First-principles data

a-HfO2 (6.7 OH/nm²), reaction O-H* + Hf(NMe2)4 → O-Hf(NMe2)3* + HNMe2 (Hf(NMe2)4 = tetrakis(dimethylamido)hafnium) at a full inhibitor layer of dichlorodimethylsilane (bound by SiMe2Cl2 + H* → SiC2H6Cl* + HCl; 3.3 per nm²), 1.19 nm² cell | optB88-vdW//r²SCAN+rVV10 (remark: not checked against measurements; one patch of a glass that a learned potential made) | transition-state level, with the zero of energy at the separated reactants: 1.25 eV | transition-state energy relative to the adsorbed state: 2.24 eV | inhibitor-induced shift in transition-state energy (inhibited minus uninhibited surface, each at its best site): 3.27 eV
TiN(111) covered by a complete O layer continuing the N sublattice, with H on one third of the O atoms, HfCl4 adsorbed on a full inhibitor layer of 3-hexyne (bound by hexyne + H* → C6H11*; 3.1 per nm²), 1.62 nm² cell, gas at 10 Pa | transition-state theory on optB88-vdW//r²SCAN+rVV10 (remark: not checked against measurements; with estimated vibrations) | log10 of the equilibrium site occupancy (fraction of sites) by the intact molecule at 250 °C, neglecting reactions: -8.1